Computed values

SiHI2 adsorbed on Ru/Si-terminated CsCl-type RuSi(110) precovered with 14.4 Si per nm², 0.97 nm² cell
functional: RPBE//rev-vdW-DF2
remark: the same calculation in rev-vdW-DF2 missed its lab check on clean surfaces
formation energy relative to HI(g), SiH<sub>4</sub>(g) and H<sub>2</sub>(g): -1.35 eV
ΔΔE_ads vs. clean surface (positive = weaker binding): 0.81 eV

SiHCl<sub>3</sub> on the unhydroxylated, clean rutile SnO<sub>2</sub>(110) slab, associative (non-dissociative) adsorption at 0.78 nm⁻²
functional: HSE06-D3//r2SCAN+rVV10
remark: not checked against measurements; depends on the slab's thickness; at best metastable, as a reacted form is lower in r2SCAN+rVV10
energy of adsorption, negative when adsorption is favorable: -1.20 eV

ordered Hf<sub>0.5</sub>Zr<sub>0.5</sub>O<sub>2</sub> (Pc), vacant O site paired with a W dopant on a Hf site, polar orthorhombic phase, Hf and Zr in alternate (001) planes, charge 0, spin 1, on the O site with 2 Hf and 2 Zr at a mean 2.19 Å, about C1 symmetry, nucleus: Zr with 7 O at 2.04 to 2.29 Å, 3.46 Å from the atom with the most spin
functional: r2SCAN on HSE06 geometries
remark: hardly checked against measurements for such a metal; the isotropic part is numerically unsure by about 3 MHz; the isotropic part lacks core polarization; in a test radical the isotropic part was over 25% off the all-electron value
⁹¹Zr isotropic hyperfine coupling constant: -4.93 MHz

wurtzite GaN, H interstitial paired with a Mn dopant on a Ga site, charge state +1, S = 2, approximately Cs symmetry
functional: r2SCAN on HSE06 geometries
summed spin population Σρ(Ga): 0.10 electrons
summed spin population Σρ(H): 0.09 electrons
summed spin population Σρ(Mn): 3.59 electrons
summed spin population Σρ(N): 0.23 electrons

BF<sub>3</sub>* → BF<sub>2</sub>* + F* on Pt(111)
functional: r2SCAN+rVV10//rev-vdW-DF2
remark: the same calculation in rev-vdW-DF2 missed its lab check
forward barrier E<sub>a</sub>,fwd, referenced to the adsorbed reactant: 1.28 eV
transition-state energy referenced to the vapour-phase reactant: 0.95 eV

β-Si<sub>3</sub>N<sub>4</sub>(0001) with 6.0 OH/nm² and 6.0 NH/nm², gain peak (mostly the antisymmetric N-C stretch of CH3 bonded to N) in the infrared difference spectrum (after less before, reacting groups only, field normal to the surface, 20 cm-1 line width) of the step O-H* + Hf(NMe2)4 → O-Hf(NMe2)3* + HNMe2, 1.5 nm² supercell
functional: r2SCAN+rVV10
remark: such values missed their lab check in r2SCAN+rVV10; the product may have lower forms
harmonic wavenumber: 1172 1/cm

Ir(111)-(2×2)-O (θ = 1/4, fcc sites), C atom (in C2H7NSi; bonded to 3 H and N; one of 2 alike) of reacted SiH3(NMe2) (split into C2H7NSi (on Ir and O), H (on Ir) and OH (with O from the slab, with no bond to the surface)), adsorbed at a surface density of 0.98 × 10¹⁴ per cm²
functional: r2SCAN ΔSCF on r2SCAN+rVV10 geometries
remark: not checked against measurements; other products may be lower
core-level C 1s binding-energy shift (relative to C bonded to 3 H and N in gaseous SiH3(NMe2), after adding the adsorbate-free surface's work function): -0.96 eV
initial-state part of the C 1s shift (relative to C bonded to 3 H and N in gaseous SiH3(NMe2), after adding the adsorbate-free surface's work function): 1.32 eV
final-state (screening) part of the C 1s shift (relative to C bonded to 3 H and N in gaseous SiH3(NMe2), after adding the adsorbate-free surface's work function): -2.28 eV

the gas-phase dissociative electron attachment e⁻ + Te(OiPr)2 → Te(OiPr)⁻ + OiPr
functional: B2GP-PLYP-D3(BJ)//ωB97X-D3(BJ)
remark: not checked against measurements
thermochemical threshold at 0 K: 0.68 eV

amorphous In-Ga-Zn-O (In:Ga:Zn = 1:3:6), O atom (bonded to 1 In and 3 Zn; 2.59 Å from the defect) at an O vacancy holding one H (charge -1; as H on metal; the missing O was bonded to 1 Ga and 3 Zn; nearest metals Zn at 1.7 Å, Ga at 1.8 Å, Zn at 2.1 Å, Zn at 2.1 Å and Ga at 3.4 Å)
functional: DFT-r2SCAN
remark: such values missed their lab check; a learned potential made the glass; it may ionize in a larger cell; metals trap two of the electrons, and in HSE06 such forms are almost never as stable as charge +1
C_Q(¹⁷O): 2.97 MHz
EFG asymmetry parameter η: 0.47

reaction of Si(NHSiH<sub>3</sub>)<sub>2</sub>(OH)-NHSiH<sub>3</sub> (cluster model of silicon nitride) with H<sub>2</sub>O<sub>2</sub> in water that cleaves the Si-N bond of the cluster while leaving the O-O bond of H<sub>2</sub>O<sub>2</sub> intact, explicit solvation by 3 further H2O, 1 mol dm⁻³ etchant, by an associative mechanism
functional: PBE0-D3(BJ)/SMD//B3LYP-D4
remark: this method missed its lab check; ωB97M-V's Si-N barriers are far below those from measured etch rates
Gibbs free energy barrier at 25 °C (largest rise from the reactants or any preceding minimum): 92.8 kJ mol⁻¹
log10 of the per-bond transition state theory rate in s⁻¹ at 25 °C in 1 M etchant: -3.5

m-ZrO<sub>2</sub>, Ti dopant on a Zr site paired with a F dopant on an O site, charge 0, spin 1/2, on the O site with 3 Zr at a mean 2.09 Å, about C1 symmetry, nucleus: Ti with 6 O at 2.03 to 2.27 Å and 1 F at 2.14 Å, part of the defect and with the most spin
functional: DD-PBE0 on HSE06 geometries
remark: transition-metal guests' couplings missed their lab check; the orbital term is left out, and may be large
⁴⁷Ti anisotropic hyperfine coupling b (A∥ = a + 2b): 17.4 MHz

cubic Sc<sub>2</sub>O<sub>3</sub> (Ia-3), migration of the Ga interstitial, path: the lowest for long-range travel, charge +3
functional: DFT-r2SCAN
remark: a rival form or path lies close; it may have changed its form; not checked against measurements
E<sub>m</sub> at -2% biaxial (001) in-plane strain, most favourable orientation: 1.437 eV
E<sub>m</sub> at +2% biaxial (001) in-plane strain, most favourable orientation: 1.031 eV